compound  space group  system  theory  result  experiment
ordered Cd$_{0.5}$Hg$_{0.5}$S$_{0.5}$Se$_{0.5}$  P3m1  uniaxially strained by +1.5% along [11$\bar{2}$0]  PBE  lowest optical phonon at the zone centre (negative if imaginary) 28.23 cm⁻¹  -
Cd2Hg2S3Se  Cm  -  SevenNet-l3i5 (machine-learned potential)  lowest optical phonon at the zone centre (negative if imaginary) 24.63 cm⁻¹  -
ordered Ge$_{0.5}$Si$_{0.5}$OS  C2  -  SevenNet-l3i5 (machine-learned potential)  lowest optical phonon at the zone centre (negative if imaginary) 61.41 cm⁻¹  -
ordered InP$_{0.5}$As$_{0.5}$  P$\bar{4}$m2  shear strain of +2.4% between the [110] and [001] directions  PET-OMAD-S (machine-learned potential)  lowest optical phonon at the zone centre (negative if imaginary) 57.08 cm⁻¹  -
zinc-blende AlAs  F$\bar{4}$3m  +1.5% uniaxial deformation along [111], cell otherwise fixed  MACE-MPA-0 (machine-learned potential)  lowest optical phonon at the zone centre (negative if imaginary) 321.4 cm⁻¹  -
K2ClBr  P4/mmm  -  PBE  lowest optical phonon at the zone centre (negative if imaginary) 49.42 cm⁻¹; mean electronic relative permittivity 2.397; long-wavelength refractive index (mean over directions) 1.548; birefringence (extraordinary less ordinary index) -0.003  -
PbTe  P6$_{3}$/mmc  -4.5% (0001) biaxial strain  GFN1-xTB (tight binding)  lowest optical phonon at the zone centre (negative if imaginary) 39.49 cm⁻¹  -
SrCl$_{2}$  Pnnm  keeping the CaCl$_{2}$ lattice  LDA  lowest optical phonon at the zone centre (negative if imaginary) -49.75 cm⁻¹  -
VSe2  -  sheet  PBEsol  lowest optical phonon at the zone centre (negative if imaginary) 122.2 cm⁻¹  -
ordered Ga$_{0.5}$Al$_{0.5}$As$_{0.5}$Sb$_{0.5}$  P3m1  uniaxially strained by +1.6% along [0001]  PBE  lowest optical phonon at the zone centre (negative if imaginary) 53.98 cm⁻¹  -
PdCd3  Pm-3m  -  PET-OMAD-S (machine-learned potential)  lowest optical phonon at the zone centre (negative if imaginary) 106.7 cm⁻¹  -
RbAlO$_{2}$  Fd$\bar{3}$m  -  PBEsol  lowest optical phonon at the zone centre (negative if imaginary) -143.0 cm⁻¹; mean electronic relative permittivity 2.842  -
LiWO$_{3}$  R$\bar{3}$c  -  r²SCAN+D3(BJ)  lowest optical phonon at the zone centre (negative if imaginary) -130.6 cm⁻¹  -
Ge$_{2}$BiSb$_{3}$Se$_{8}$  C222  -  PET-MAD-S 1.6 (machine-learned potential)  lowest optical phonon at the zone centre (negative if imaginary) -144.9 cm⁻¹  -
HfSi  Cmmm  -  PBEsol  lowest optical phonon at the zone centre (negative if imaginary) 99.26 cm⁻¹  -
ZrTiO4  Cmmm  -1.6% biaxial strain in the (100) plane  rigid-ion Morse (force field)  lowest optical phonon at the zone centre (negative if imaginary) 167.0 cm⁻¹  -
LaScF$_{6}$  P$\bar{3}$m1  -  PBE  lowest optical phonon at the zone centre (negative if imaginary) -177.8 cm⁻¹  -
hcp Co  -  -  SevenNet-0 (machine-learned potential)  lowest optical phonon at the zone centre (negative if imaginary) 134.4 cm⁻¹  -
Mg2SnSiO6  R3  on the lattice of Mg2GeSiO6  rigid-ion Morse (force field)  lowest optical phonon at the zone centre (negative if imaginary) 213.3 cm⁻¹  -
half-Heusler ScNiSb  -  -  r²SCAN  lowest optical phonon at the zone centre (negative if imaginary) 199.5 cm⁻¹  -
tetragonal WSi$_{2}$  I4/mmm  (001) biaxial strain, ε$_{∥}$ = -3.6%, ε$_{⊥}$ = 0  PBE  lowest optical phonon at the zone centre (negative if imaginary) 302.8 cm⁻¹  -
h-MgO  P63/mmc  -  PBEsol  lowest optical phonon at the zone centre (negative if imaginary) 288.3 cm⁻¹; mean electronic relative permittivity 3.054; long-wavelength refractive index (mean over directions) 1.748; birefringence (extraordinary less ordinary index) 0.009  MgO (Fm-3m): electronic permittivity 2.95 (table mostly at 300 K), refractive index 1.66 (at 4300 nm, 298 K)
ordered W$_{0.5}$Mo$_{0.5}$O$_{3}$  P4cc  -1.6% (001) biaxial strain  PBEsol  lowest optical phonon at the zone centre (negative if imaginary) -126.2 cm⁻¹  -
rutile (TiO$_{2}$)  -  (001) biaxial strain, ε$_{∥}$ = +1.5%, ε$_{⊥}$ = 0  PBEsol  lowest optical phonon at the zone centre (negative if imaginary) -103.3 cm⁻¹  -